Calculated properties

| Compound | Symmetry | Case | Functional | Remark | Result |
|---|---|---|---|---|---|
| InGeTe3 | No. 148 | Sb on the Te site (Sb_Te) | r²SCAN+rVV10 with HSE06 band edges | - | transition level (+/-) above E_v 0.60 eV; transition level (+/-) below E_c 0.54 eV |
| cubic diamond (C) | - | substitutional N adjacent to substitutional N (N_C–N_C) | DFT-r2SCAN | - | pairing energy for (N_C-N_C)^{•} from N_C^{×} + N_C^{•} (positive means attraction) 1.73 eV; pairing energy for (N_C-N_C)^{×} from N_C^{×} + N_C^{×} (positive means attraction) 3.67 eV |
| ordered Cd0.75Zn0.25O | No. 31 | missing O atom (v_O), Wyck. 4b, frac. coords. 0.23 0.68 0.6 | r²SCAN with HSE06 band edges | further charges may be stable | transition level (2+/0) above E_v 1.14 eV; transition level (2+/0) below E_c 0.17 eV |
| ordered Mg0.75Zn0.25Se | No. 215 | - | r²SCAN+rVV10 with HSE06 band edges | - | depth of the n-type pinning level below E_C -0.14 eV |